Computed values

[r2SCAN+rVV10] Zn/Zr co-substituted wurtzite GaN with cation-site fractions of 8.33% Zn and 8.33% Zr, (0001) thin film under +2% biaxial strain, one quasirandom Ga40Zn4Zr4N48 supercell, monodomain state (remark: this method missed its lab check): d33,f (clamped film, out-of-plane) = 5.01 pm/V
[r2SCAN+rVV10] wurtzite ZnO with Cd on 8.33% of the cation sites, (0001) film at +2% biaxial strain, one quasi-random Zn44Cd4O48 cell, single domain (remark: this method missed its lab check): d33,f (clamped film, out-of-plane) = 10.04 pm/V
[LDA] polar orthorhombic (Pca21) ZrO2 with Y on 6.25% of the cation sites and V on 6.25% of the cation sites, stress-free, one quasi-random Zr28Y2V2O64 cell, single domain, axis 1 the long one and 3 along the polarization as counted from fluorite (remark: not checked against measurements; functionals disagree widely): d33,f (clamped film, along c) = -5.31 pm/V
[LDA] polar Pca2₁ phase of HfO2 with 6.25 cat.% Sr and 6.25 cat.% Mo, zero external stress, one Hf28Sr2Mo2O64 SQS supercell, one domain, index 1 for the long axis and 3 for the polar axis, pointing along P relative to fluorite (remark: not checked against measurements): d33,f (clamped film, along c) = -4.81 pm/V
[LDA] polar Pca2₁ phase of HfO2 with 9.38 cat.% Ga and 9.38 cat.% V, zero external stress, one Hf26Ga3V3O64 SQS supercell, one domain, index 1 for the long axis and 3 for the polar axis, pointing along P relative to fluorite (remark: not checked against measurements; functionals disagree widely): d33,f (clamped film, along c) = -5.32 pm/V